DFT results

At the RPBE level, F diffusion along the (20-21)[1-210] symmetric tilt grain boundary in hcp Ru (remark: the same calculation in r2SCAN missed its lab check) shows a segregation energy relative to the most stable site in bulk Ru (negative = favourable) of -1.53 eV. According to DFT-r2SCAN, tantalum diffusion along the CSL heterointerface of Ru(0001) and Ti-terminated TiN(111) (matched at 16:13 surface cells, rotated by 13.9°, TiN strained by 0.3% and 0.3%) (remark: this method missed its lab check; an idealized interface) has a segregation energy relative to the most stable site in bulk Ru (negative = favourable) of -0.18 eV.